Compound, Case, Functional, Remark, Result
Si(100)-2×1 with the dangling bond of every dimer atom saturated by one H, "etch step (*Si)2(*SiH)Si(OCH3) + HF(g) → (*Si)2SiF(OCH3) + *SiH2 (HF breaking the Si-Si dimer bond), lateral cell size: 1.18 nm²", HSE06-D3(BJ)//r2SCAN+rVV10, r2SCAN+rVV10 missed its lab check on barriers, Ea (from the adsorbed state) 1.78 eV; transition-state energy minus the sum of the isolated reactant energies 1.34 eV; reverse activation energy 2.66 eV
SiHF3 on (131)-oriented C54 TiSi2 with a mixed Si/Ti terminating layer (crystal axes chosen so that a < b < c), -, optB88-vdW//rev-vdW-DF2, "the same calculation in rev-vdW-DF2 missed its lab check; some starts fell apart, so it may be short-lived", "ΔE_ads (negative for stable adsorption) -1.32 eV; energy of formation from HF(g), SiH4(g) and H2(g) -5.39 eV"